Simulation summary

The Ga(Si)–V(C) pair in 4H-SiC (4H polytype, charge 0, spin 1/2, on the hexagonal site of Si and the quasi-cubic site of C, about Cs symmetry, nucleus: C with 4 Si at 1.88 to 1.91 Å, 1.89 Å from the atom with the most spin) was studied in r2SCAN on HSE06 geometries, where its net spin on the atom (in its Voronoi cell) equals 0.025 electrons.

Within HSE06, the F(O)–Zr(Hf) pair in monoclinic HfO2 (P2_1/c) (charge 0, spin 1/2, on the O site with 3 Hf at a mean 2.08 Å, about C1 symmetry, nucleus: F with 2 Hf at 2.10 to 2.25 Å and 1 Zr at 2.22 Å, part of the defect, 2.22 Å from the atom with the most spin) is found to have a net spin on the atom (in its Voronoi cell) of 0.052 electrons and a net p spin on the atom (in its PAW sphere) of 0.008 electrons.